A Ga atom (bonded to 5 O; 3.47 Å from the defect) at an O vacancy (charge +2; the missing O was bonded to 3 In; nearest metals In at 1.9 Å, In at 2.3 Å, In at 2.3 Å, Ga at 3.0 Å and Ga at 3.5 Å) in amorphous InGaZnO4 (cooled at 3 K/ps) was studied in DFT (r2SCAN) (remark: not checked against measurements; a learned potential made the glass; without the cell's charged background, about 0.2 eV higher per unit of positive charge; with the core hole its sign may differ), where its initial-state Ga 1s core-level shift (CLS) from the mean Ga binding energy in the defect-free film equals 0.15 eV and its ΔE_B(Ga 1s, initial state) with respect to the same site in the defect-free cell equals 0.20 eV.